Calculated properties

formula; space group; system; functional; remark; result
reaction ScCp2Cl* → ScCpCl* + (Cp)* on Al/Sc-terminated Al3Sc(111) precovered with 6.9 CH3 per nm²; -; surface cell area 2.03 nm²; harmonic transition-state theory on rev-vdW-DF2; "this method missed its lab check on clean surfaces' barriers; the barrier may be far too high, as the path may not begin at the reactant's lowest pose; DFT didn't follow the whole path; may be too fast, as any rise to the separated fragments isn't counted"; "log10 of the forward rate coefficient in s⁻¹ at 200 °C -6.7; log10 of the forward rate coefficient in s⁻¹ at 300 °C -3.4; log10 of the forward rate coefficient in s⁻¹ at 400 °C -1.1; log₁₀ of the reaction probability per gas-surface collision at 300 °C, without blocking by the layer -15.0"
monoclinic HfO2; P21/c; C on O's site next to W on Hf's site, charge +2, on the O site with 3 Hf at 2.04 to 2.14 Å, atom: C with 1 O at 1.48 Å, 1 W at 1.88 Å and 1 Hf at 2.33 Å, part of the defect; r²SCAN; -; ground-state q_Bader(C) -0.43 e
niobium arsenide (NbAs); #109; substrate-free layer, 1.13 nm thick, parallel to the (112) plane, thickness: 10 atomic layers, non-equivalent faces, top termination: Nb, top-side adsorbate: F (ordered, 3.2 atoms/nm²), T = 300 K, J ∥ [1-10]; PBEsol on rescaled r2SCAN geometries; "not checked against measurements; functionals differ widely on its moments"; "ballistic conductance per unit width at E − E_F = -0.2 eV 2.11 G₀/nm; ballistic conductance per unit width at E − E_F = -0.1 eV 2.80 G₀/nm; ballistic conductance per unit width at E − E_F = +0.1 eV 3.46 G₀/nm; ballistic conductance per unit width at E − E_F = +0.2 eV 3.39 G₀/nm"
hydroxylated α-cristobalite SiO2(101) with 4.9 single silanols per nm²; -; "reaction O-Sb(OEt)2* + Sb(SiMe3)3 → O-Sb(OEt)(Sb(SiMe3)2)* + SiMe3(OEt) (ligand swap with a co-reactant; following O-H* + Sb(OEt)3 → O-Sb(OEt)2* + EtOH; the grafted Sb is bonded to one O of the surface), 1.63 nm² surface cell"; ωB97M-V//r2SCAN+rVV10; "not checked against measurements; includes a rearrangement after desorption"; energetic span δE, max(E_j − E_i) with state j after state i, desorption included 1.41 eV
Cu; Fm-3m; randomly placed Rh atoms on Cu sites, 12.0 per 100 lattice sites; LDA on PBEsol geometries; -; N(E_F) 0.41 states/(eV atom)
Ni(111) (clean surface); -; ordered monolayer of the thiol C12H26S (R-SH → RS* + ½ H2, R = dodecyl), packing density 5.5 molecules/nm², 2 per supercell; optB88-vdW on rev-vdW-DF2 geometries; "not checked against measurements; uncertain by about 0.2 μB; not fully relaxed"; Δμ_spin of the ferromagnetic slab (coated − uncoated) -0.3 μB per molecule
the reaction SiH3Cl* → SiH2Cl* + H* on Si-terminated IrSi(011) (axes b < a < c) precovered with 4.4 PF3 per nm²; -; 1.57 nm² cell; optB88-vdW//rev-vdW-DF2; "the same calculation in rev-vdW-DF2 missed its lab check on clean surfaces' barriers; any barrier to entering the layer is left out"; transition-state level on the energy profile, with the gas-phase reactant as zero -0.10 eV
H interstitial near the amorphous HfO2/amorphous Al2O3 interface; -; 1.1 Å inside a-Al2O3 from interface 1, coordinated by 1 O (q = +1) or by 1 Al and 1 Hf (q = -1); r²SCAN; "one site in one model; a metastable level in HSE06; its depth differs with its charge; the same calculation in HSE06 missed its lab check"; +1/0 CTL referenced to the VBM of amorphous HfO2 4.29 eV
amorphous In-Ga-Zn-O (In:Ga:Zn = 1:1:2); -; Zn atom (bonded to 4 O at 1.86 to 2.01 Å), defect-free quenched configuration #8; LAK on r2SCAN geometries; "such values missed their lab check; a learned potential made the glass"; ⁶⁷Zn quadrupolar coupling constant C_Q -17.9 MHz
clean β-Ga2O3(010) slab; -; ordered monolayer of C6H6O (R-OH → RO* + H*, R = phenyl, H* on a surface anion); rev-vdW-DF2; "not checked against measurements; the uncoated surface has a lower, rebuilt form; a small difference, which magnifies errors; at one density or more, includes a rearrangement of the surface"; energy change per molecule added on taking the packing density from 1.46 to 2.91 per nm² (negative if energy is released) -1.9 eV
P42/nmc tetragonal ZrO2, Sr on 6.25% of cation sites, compensating O vacancies on 3.12% of O sites; -; 0% biaxial strain relative to the polar phase's (111) plane, lowest-energy orientation for this phase, one Zr30Sr2O62 SQS cell; r²SCAN; the same calculation in r2SCAN+rVV10 missed its lab check; energy difference from the polar Pca2_1 film, E − E_film(Pca2_1) -4.0 meV per formula unit
Ir(111) (clean surface); -; ordered monolayer of the amine C12H27N (R-NH2 → RNH2*, R = dodecyl), packing density 3.93 molecules/nm², 1 per supercell; optB88-vdW on rev-vdW-DF2 geometries; "this kind of calculation missed its lab check; such changes were mostly too negative; noisy by about 0.05 eV"; work function shift ΔΦ on coating -3.09 eV
adsorbed N2H4 on Ru(10-15) with preadsorbed NH at 8.9 per nm²; -; surface cell area 1.35 nm²; r2SCAN+rVV10//rev-vdW-DF2; the same calculation in rev-vdW-DF2 missed its lab check on clean surfaces; "adsorption energy ΔE_ads (exothermic negative) -1.30 eV; shift in adsorption energy vs. the clean surface (positive if weaker) 0.95 eV"
NiCl adsorbed on Al/Ni-terminated NiAl(110) precovered with 3.2 CH3CH(CH2)CH3 per nm²; -; 0.94 nm² cell; rev-vdW-DF2; -; "shortest Ni-Ni bond length at the adsorbate/surface interface 2.35 Å; nearest surface Al distance from adsorbate Ni 2.41 Å; d(Ni–Cl) in the adsorbate 2.10 Å"
Rh(111) (clean surface); -; ordered monolayer of the carboxylic acid C11H5F17O2 (R-COOH → RCOO* + ½ H2, R = 1H,1H,2H,2H-perfluorodecyl); BEEF-vdW on rev-vdW-DF2 geometries; "not checked against measurements; a small difference, which magnifies errors"; "energy change per molecule added on taking the packing density from 2.30 to 2.68 per nm² (negative if energy is released) -2.8 eV; energy change per molecule added on taking the packing density from 2.68 to 3.22 per nm² (negative if energy is released) -1.0 eV"
adsorbate-free Pt (111) facet; -; "surface Pt atom (bonded to 9 Pt, and to Mo of the adsorbate; 0.1 Å above the adsorbate-free surface's top heavy atom) beside intact adsorbed MoO2Cl2, adsorbate coverage of 0.94 per nm²"; r2SCAN ΔSCF on r2SCAN+rVV10 geometries; "its lab check passed, but had no case like this; partly dissociated, with a bond stretched by over 18%"; "E_B(Pt 4f7/2) (E_F = 0, calibrated to one experimental line) 71.53 eV; ΔBE(Pt 4f7/2) vs. the substrate peak 0.46 eV; initial-state component of the Pt 4f7/2 binding energy shift with respect to the substrate line 0.06 eV; final-state contribution to the Pt 4f7/2 core-level shift relative to the substrate peak 0.40 eV"
sinoite (disilicon dinitride oxide); -; substitutional Mn on the Si site (MnSi), charge -1, spin 2, about C1 symmetry, nucleus: Si with 1 O at 1.64 Å and 3 N at 1.68 to 1.74 Å, 3.16 Å from the atom with the most spin; DD-PBE0 on HSE06 geometries; the isotropic part lacks core polarization; "Si-29 contact hyperfine constant -4.09 MHz; ²⁹Si dipolar hyperfine coupling T (A∥ = a_iso + 2T) -0.59 MHz"
gallium nitride (GaN); -; Sc-Sc pair (ScGa–ScGa), charge 0, atom: N with 4 Ga at 1.96 to 1.98 Å, 3.1 Å from the defect; r²SCAN; -; "ground-state q_Bader(N) -1.63 e; N Bader charge variation ΔQ with respect to the perfect lattice -0.02 e"
monolayer boron phosphide on a polar monolayer of CuInP2Se6; -; 2×2 on 1×1 cells, the polar layer strained to fit, as the polar layer's dipole switches from away from boron phosphide to toward it; rev-vdW-DF2 with spin-orbit coupling; not checked against measurements; "change in the valence band offset (boron phosphide's edge minus the polar layer's) -0.265 eV; change in the conduction band offset (boron phosphide's edge minus the polar layer's) -0.408 eV; change in the mean electrostatic potential at boron phosphide's atoms relative to the polar layer's 0.295 V"
hydroxyl-covered hexagonal La2O3(0001) bearing 10.0 OH groups per square nanometer; -; "surface O atom (bonded to H and 2 La; 0.2 Å above the adsorbate-free surface's top heavy atom) beside reacted F2 (split into 2 × F (on La)), adsorbate coverage of 0.83 per nm²"; r2SCAN on r2SCAN+rVV10 geometries; "one of several forms of this termination; the surface is metastable, as it has a lower form; other products may be lower; a little less sure, as it converged slowly"; QTAIM charge of O in the presence of the core hole, including the hole's charge -0.80 e
HZO (HfZrO4); #7; C-La pair (CO–LaHf), ferroelectric orthorhombic phase with alternating (001) planes of Hf and Zr, q = 0, S = 1/2, at the O site neighboring 2 Hf and 2 Zr at 2.19 Å on average, near-C1 symmetry; HSE06; this charge is never the stable one; "total spin population on the C atoms 0.59 electrons; total spin population on the Hf atoms 0.03 electrons; total spin population on the La atoms 0.02 electrons; total spin population on the O atoms 0.28 electrons; total spin population on the Zr atoms 0.09 electrons"
Ti_Se point defect in suspended monolayer InSe; -; -; HSE06; "the same atoms are lower as another defect; such values missed their lab check"; "charge-state transition level (+/0) referenced to the VBM 0.90 eV; donor ionization energy (+/0) 1.36 eV; CTL (+1/0) w.r.t. vacuum -5.53 eV; acceptor ionization energy (0/−) 2.30 eV; charge-state transition level (0/−) under the CBM -0.03 eV; CTL (0/-1) w.r.t. vacuum -4.13 eV"
Si(OEt)4 adsorbed on a free monolayer of WSe2; -; adsorbed without dissociation, 0.66/nm²; r2SCAN+rVV10; not checked against measurements; adsorbate binding energy E_b (more negative = stronger binding) -0.71 eV
dissociation of adsorbed CH4 into adsorbed CH3 and adsorbed H on the Si-terminated (110) surface of Mo3Si precovered with 7.4 CH3 per nm²; -; surface cell area 1.35 nm²; rev-vdW-DF2; "not checked against measurements; the layer rearranges into a lower form than its reference; the layer has a lower arrangement that the search missed"; ΔE_rxn (species adsorbed separately) 0.78 eV
AlN(10-10) slab with each top Al terminated by a single NH2 and each top N by a single H; -; "C atom (bonded to 3 H and Al; C-Al 2.00 Å; one of 2 alike) of intact adsorbed AlMe3, adsorbate coverage of 1.08 per nm²"; HSE06 ΔSCF on r2SCAN+rVV10 geometries; not checked against measurements; C 1s photoelectron binding-energy shift ΔE_b, taking C bonded to 3 H and Al in gaseous (CH3)3Al as zero -2.25 eV
ZrO2(001) (monoclinic, clean surface); -; "surface Zr atom (bonded to 6 O, and to O of the adsorbate; 1.1 Å below the adsorbate-free surface's top heavy atom) beside reacted acetylacetone (enol) (split into C5H7O2 (on Zr) and H (on O)), adsorbate coverage of 0.93 per nm²"; HSE06 ΔSCF on r2SCAN+rVV10 geometries; "its lab check passed, but had no case like this; the surface is metastable, as it has a lower form; other products may be lower; less sure for a transition metal in a compound"; ΔBE(Zr 3d5/2) vs. the substrate peak -0.06 eV
InGaZnO4; -; recoiling O atom, layered, Ga/Zn-ordered structure, axes b < a < c, bonded to 1 Ga and 3 In, 182-atom cell at 0 K, kicked about 3° off [010], 43° from pointing at a bonded neighbour, on a line that passes 0.2 Å from the O atom 3.3 Å ahead, one trajectory after a recoil of 15.7 eV; r2SCAN molecular dynamics; "may be off, as a trajectory didn't conserve energy well; may depend on the k-points and the cell's size"; "PE at 2.45 fs, referenced to the perfect lattice 0.57 eV; PE at 4.09 fs, referenced to the perfect lattice 1.60 eV; PE at 5.74 fs, referenced to the perfect lattice 3.08 eV; PE at 8.33 fs, referenced to the perfect lattice 5.25 eV; PE at 12.17 fs, referenced to the perfect lattice 6.11 eV; PE at 18.64 fs, referenced to the perfect lattice 7.38 eV"
a-GaZnO (Ga:Zn = 2:1); -; "Ga atom (bonded to 4 O; 3.68 Å from the defect) at interstitial H (charge +1; as a hydroxyl; nearest metals Ga at 2.3 Å, Ga at 2.6 Å, Ga at 2.7 Å, Ga at 3.1 Å and Ga at 3.3 Å)"; r²SCAN; "such values missed their lab check; a learned potential made the glass; includes a lasting rearrangement of the glass"; "⁷¹Ga quadrupolar coupling constant C_Q -11.7 MHz; η_Q 0.85"
Nb-site Sb in amorphous Ni60Nb40; -; sample mean, one value per site; PBEsol on r2SCAN geometries; "not checked against measurements; a learned potential made the glass; only 2 sites gave a value"; substitution energy relative to bulk Sb and bulk Nb -0.10 eV
zircon-type hafnium silicate; -; interstitial Co (Co(i)); DD-RSH-CAM; "a lower state may be missing; less sure for a partly filled d or f shell; this method missed its lab check"; "charge-state transition level (0/2−) referenced to the VBM 7.69 eV; charge-state transition level (0/2−) under the CBM 1.20 eV; charge-state transition level (2−/3−) referenced to the VBM 8.26 eV; charge-state transition level (2−/3−) under the CBM 0.63 eV"
2×2 adatom structure of clean Si(111); -; band of the scissor of SiH2 bonded to C and Si (one mode per cell) at the reacting site after the step SiH3CH3(g) → SiH2CH3* + H* (at an adatom and the nearest rest atom (bare Si and bare Si)), cell area 1.5 nm²; PBEsol; "not checked against measurements; the product may have lower forms"; IR band intensity per simulation cell (electric field along the surface normal) 0.7 km/mol
Cl in place of O in the a-HfO2 stack between TiN(001) electrodes; -; d = 2.4 Å from the electrode's outermost plane, interface 1, 2 Hf + 1 Ti coordination, 8.6×10¹³ cm^-2; r²SCAN; "one site in one model; includes a wider rearrangement of the stack; only its sign was checked against measurements"; change in electron barrier height, ΔΦ_B,n (positive = higher EWF) -0.10 eV